compound, space group, theory, "band gap of the bands used, in HSE06 with spin-orbit coupling [eV]"
Ag2GeS3, "Cmc21, no. 36", r2SCAN's bands fitted to HSE06's (with spin-orbit coupling), 1.62